First-principles data

AlN (wurtzite), Sc content 25% of cation sites, (0001) film, +1% biaxial strain, Al36Sc12N48 SQS cell, homogeneous polarization switching via the h-BN-like structure / r2SCAN (remark: not checked against measurements) / energy barrier for polarization reversal 225.4 meV per formula unit / reaction energy of polarization switching, E_final − E_initial, without dopant rearrangement 3.9 meV per formula unit
polar Pca2₁ HfO2 with anion-site N at 3.12% and charge-compensating O vacancies at 1.56% of the O sites, homogeneous switching, Pca2_1 → Pbcm → Pca2_1 with O crossing the cation planes, stress-free Hf32O61N2 cell / LDA (remark: not checked against measurements) / energy barrier for polarization reversal 176.5 meV per formula unit / reaction energy of polarization switching, E_final − E_initial, without dopant rearrangement 20.8 meV per formula unit / c-axis spontaneous polarization, half the polarization change on switching 67.2 μC/cm2
Gd-substituted polar orthorhombic ZrO2 with Gd on 6.25% of cation sites and 1.56% of the O sites vacant to compensate it, (001) film with ε_xx = ε_yy = -3% in the film plane, one Zr30Gd2O63 SQS supercell, all polar units switched together via the tetragonal phase / PBEsol (remark: not checked against measurements) / energy barrier for polarization reversal 29.3 meV per formula unit / reaction energy of polarization switching, E_final − E_initial, without dopant rearrangement 21.1 meV per formula unit / c-axis spontaneous polarization, half the polarization change on switching 54.8 μC/cm2
Ca-substituted polar orthorhombic ZrO2 with Ca on 6.25% of cation sites and 3.12% of the O sites vacant to compensate it, fully relaxed, one Zr30Ca2O62 SQS, uniform shift-across (SA) switching path through Pbcm, O passing through the cation planes / r2SCAN+rVV10 (remark: not checked against measurements; the polar phase is strongly distorted) / energy barrier for polarization reversal 153.1 meV per formula unit / reaction energy of polarization switching, E_final − E_initial, without dopant rearrangement 9.4 meV per formula unit / c-axis spontaneous polarization, half the polarization change on switching 77.1 μC/cm2